Simulation summary

Within MN15-L, Zr2Si [I4/mcm] is found to have an electronic density of states near the Fermi level (within about 0.4 eV) of 0.561 states/eV per atom.
Within SevenNet-l3i5 (machine-learned potential), ordered Hf0.5Ti0.5Ir [No. 123] (1 + 1 superlattice) is found to have a mean atomic volume of 16 Å3/atom.
Within HSE06, SrCdSb2 [No. 129] is found to have an E_f of -0.7 eV atom⁻¹.
MgCdC3 [No. 10] (1 + 1 superlattice) was studied in PBEsol, where its energy at which optical absorption first reaches 10 per micrometre equals 1.670 eV, its reflectance at 589 nm equals 36.73 %, its refractive index at 589 nm equals 3.650, its extinction coefficient κ (λ = 589 nm) equals 1.205, its refractive index at 193 nm equals 1.797 and its extinction coefficient κ (λ = 193 nm) equals 1.536.
Cd3Zn3S2Te4 [No. 6] was studied in GLLB-SC, where its calculated energy gap equals 0.8 eV.
Within MACE-MPA-0 (machine-learned potential), Ba2Sr2SbBiO [I4mm] (1 + 1 superlattice) is found to have a single-crystal elastic constant C44 of 18.03 GPa, a frequency of the highest optical mode at Γ in the computed cell of 260.1 cm⁻¹, a ν (Hill average) of 0.249, a longitudinal acoustic velocity (polycrystalline average) of 3.283 km s⁻¹, a transverse wave speed cT in a polycrystalline solid of 1.898 km s⁻¹ and a θD from elastic constants of 190.6 K.
Within vdW-DF-cx, V2MnAl [No. 131] is found to have an electronic density of states near the Fermi level (within about 0.4 eV) of 0.821 states/eV per atom.
Within r2SCAN, SrSnN2 [I-42d] is found to have an electron effective mass m* of 0.25 m_e.
Sc3Hf [No. 11] was studied in LDA (remark: doubtful: the average over energy may be far from the value at the Fermi level itself, and can even change the other way), where its electronic density of states near the Fermi level (within about 0.4 eV) equals 1.534 states/eV per atom.
Within r2SCAN, Sc2RuLi [No. 225] is found to have an electronic density of states near the Fermi level (within about 0.4 eV) of 0.623 states/eV per atom.
Within HSE06, NbMoWAl [P4/mmm] (2 + 2 superlattice) is found to have an E_f of 0.0 eV atom⁻¹.
Within MS2, Sc2AsS [No. 166] is found to have a calculated energy gap of 0.0 eV.